First-principles data

[DFT (PBEsol)] orthorhombic CoBiS (Pmn21), biaxially strained by +1.5% in the (010) plane: density of states within about 0.2 eV of the Fermi energy = 0.457 states/eV per atom, energy difference ΔE with respect to the unstrained lattice = 4.525 meV atom⁻¹, average in-plane stress (σxx + σyy)/2 (tensile > 0) = 2.723 GPa
[rVV10] monoclinic HfS3 (P21/m), +3% uniaxial deformation along [100], cell otherwise fixed: computed band gap = 1.2 eV; vs lab value: unstrained HfS3 (ZrSe3 type, P21/m): optical gap = 1.95 eV (diffuse reflectance spectroscopy)
[hybrid DFT (HSE06)] Cu2PS4 (I-42m), -1.2% biaxial strain in the (001) plane (remark: doubtful: it relaxed to a cell whose proportions differ from the given one's by over 8%): computed band gap = 0.0 eV
[DFT (PBEsol)] monoclinic K4Au4Se3S (Pm): harmonic average of the effective mass of holes over crystal directions = 1.971 m0, Voigt–Reuss–Hill shear modulus = 3.60 GPa, Young's modulus (Voigt–Reuss–Hill average) = 9.62 GPa, highest phonon frequency at q = 0 for the cell used in the calculation = 333.5 cm-1, mixing energy relative to KAuS and KAuSe in the Pnma structure = 1.112 meV atom⁻¹, ν_VRH = 0.336